Simulation summary

1. HF2⁻-mediated Si–O bond scission in the SiO2 model cluster Si(OSiH3)(OH)2-OSiH3 in water, associative path, 1 extra explicit water, 1 M etchant: LC-ωPBE-D3(BJ)/SMD//B3LYP-D4 (remark: this method missed its lab check; with so few waters the separated reactants lie too high, so the etchant seems too reactive) ΔGRC relative to isolated reactants (T = 25 °C) 11.9 kJ mol⁻¹, Gibbs free energy change at 25 °C from the separated reactants to transition state 1 (Si-F bond-forming step) 48.3 kJ mol⁻¹, G_rel of the intermediate (adduct, 25 °C, separated reactants as reference) 35.7 kJ mol⁻¹, free-energy change from the separated reactants to the second transition state (Si–O bond scission accompanied by hydrogen transfer) at 25 °C 43.5 kJ mol⁻¹, free energy of the product complex with respect to the isolated reactants at 25 °C 19.6 kJ mol⁻¹
2. aqueous oxidation of the Si-Sb bond of SiH2(OH)-SbH2 (a cluster model of antimony-doped silicon) by H2SO5, concerted oxidation pathway, 3 extra explicit waters, 1 mol L⁻¹ pre-associated etchant: PBE0-D3(BJ)/SMD//B3LYP-D4 (remark: this method missed its lab check) ΔGRC relative to isolated reactants (T = 25 °C) 10.7 kJ mol⁻¹, ΔG‡ relative to separated reactants for Si-O bond formation, Sb-O bond formation, Si-Sb bond breaking, O-O bond breaking and 2 H transfers, 25 °C 61.9 kJ mol⁻¹, free energy of the product complex with respect to the isolated reactants at 25 °C -416.7 kJ mol⁻¹
3. the aqueous cleavage of the Si-O bond of Si(CH=CH2)(CH3)2-OSiH3 (a cluster model of a silylated oxide or low-k film) by H3PO4, 3 further explicit waters, etchant at 1 mol/L, direct path with no adduct: ωB97M-V/C-PCM//B3LYP-D4 (remark: this method missed its lab check) ΔGRC relative to isolated reactants (T = 25 °C) 33.8 kJ mol⁻¹, G(TS) − G(separated reactants) at 25 °C for forming Si-O, breaking Si-O and transferring 3 H 105.6 kJ mol⁻¹, free energy of the product complex with respect to the isolated reactants at 25 °C 16.9 kJ mol⁻¹
4. OH⁻ attack on the Ge-O bond of GeH3-OH in water, with 3 extra explicit water molecules and 1 M etchant, via an associative route: ωB97M-V/C-PCM//B3LYP-D4 (remark: this method missed its lab check) ΔGRC relative to isolated reactants (T = 25 °C) 5.7 kJ mol⁻¹, activation free energy ΔG‡ from the isolated reactants to TS1 at 25 °C (H transfer with formation of the Ge-O bond) 32.1 kJ mol⁻¹, G_rel of the intermediate (adduct, 25 °C, separated reactants as reference) 21.8 kJ mol⁻¹, free-energy change from the separated reactants to the second transition state (Ge–O bond scission accompanied by hydrogen transfer) at 25 °C 32.2 kJ mol⁻¹, free energy of the product complex with respect to the isolated reactants at 25 °C 4.2 kJ mol⁻¹